r2SCAN predicts that an O atom (bonded to 3 In and 1 Zn; 2.75 Å from the defect) at an O vacancy (charge 0; the missing O was bonded to 1 In, 1 Ga and 1 Zn; nearest metals Ga at 1.6 Å, Zn at 1.6 Å, In at 2.0 Å, In at 3.5 Å and Ga at 3.6 Å) in In-Ga-Zn oxide (amorphous, 2:1:2 metal atomic ratio) (remark: such values missed their lab check; a learned potential made the glass) has a ¹⁷O C_Q of 2.09 MHz and a quadrupole asymmetry parameter η of 0.52.
RPBE//r²SCAN+rVV10 predicts that the reaction HCl(g) → HCl(surface, split or whole) on OH-terminated α-quartz SiO2(0001) (9.7 geminal OH per nm²) after uptake of 1.4 HCl per nm² (1.44 nm² surface cell) (remark: not checked against measurements) has an average reaction energy from zero to this coverage of -0.01 eV and a mean reaction energy between 0.7 nm⁻² and this coverage of -0.01 eV.
PBE0-D3(BJ)//ωB97X-D3(BJ) predicts that gaseous PtBr4 (name: platinum tetrabromide) (remark: not checked against measurements; a ground state's spin is unsure) has a vertical ionization energy of 9.65 eV, an ionization energy (adiabatic) of 9.45 eV, a vertical EA of 4.51 eV and an electron affinity (adiabatic) of 4.59 eV.
HISS gives interstitial O near the interface of amorphous HfO2 on amorphous InGaZn4O7 (4.3 Å into the amorphous HfO2 from interface 1, bonded to 2 Hf + 1 O at charge +2, bonded to 3 Hf at charge -2) (remark: one site in one model; shallow levels aren't counted) a stable charge state at the a-InGaZn4O7 VBM of 2 e and a thermodynamically stable charge state for E_F at the a-InGaZn4O7 CBM of -2 e.
a collision-limit estimate on r²SCAN-D4//PBE0-D3(BJ) predicts that the gas-phase reaction InCl2(NHMe) → InCl2 + NHMe (remark: not checked against measurements) has an upper bound on log10(k∞/s⁻¹) at 200 °C of -6.4, an upper bound on log10(k∞/s⁻¹) at 300 °C of -2.0 and an upper bound on log10(k∞/s⁻¹) at 400 °C of 1.1.
LC-ωPBE-D3(BJ)/SMD//B3LYP-D4 with no outer waters gives the reaction of [Cu(H2O)4]⁺ with C5HF6O2⁻ in water yielding dissolved [Cu(C5HF6O2)(H2O)2] plus 2 H2O (ligand, in any protonation state: hexafluoroacetylacetonate) (remark: the same calculation in ωB97M-V/SMD missed its lab check; the method's mean absolute error on like measurements is 8.8 log units) a log₁₀ K_bind (25 °C) of 4.8.
transition-state theory on RPBE with PBEsol's prefactor gives one adsorbed Cu atom on an Ir(110) substrate (remark: the same calculation in r2SCAN+rVV10 missed its lab check on barriers; the prefactor is assumed, and may be tenfold off) a rate per path of the adatom exchange mechanism with a surface-layer atom at 25 °C of 4.8e-09 s⁻¹, a rate per path of the adatom exchange mechanism with a surface-layer atom at 100 °C of 7.1e-05 s⁻¹, a rate per path of the adatom exchange mechanism with a surface-layer atom at 250 °C of 4.1 s⁻¹ and a rate per path of the adatom exchange mechanism with a surface-layer atom at 400 °C of 1800 s⁻¹.
LAK on r²SCAN geometries gives an O atom (neighbours Ga at 1.88 Å (which has 4 O), Zn at 1.89 Å (3 O), Zn at 2.07 Å (5 O); 2.48 Å from the defect) with the most spin in its sphere at interstitial H (charge 0; as H on metal; nearest metals Zn at 1.7 Å, Zn at 1.8 Å, Ga at 3.1 Å, Zn at 3.4 Å and Ga at 3.6 Å) in underdense amorphous InGaZnO4 of density 5.53 g/cm³ (remark: a learned potential made the glass; the structure isn't a minimum in HSE06; this form is never the stable one in HSE06) a l = 0 component of the spin population in the atom's PAW augmentation sphere of 0.006 electrons and a p-projected spin density integrated over the atomic PAW sphere of 0.250 electrons.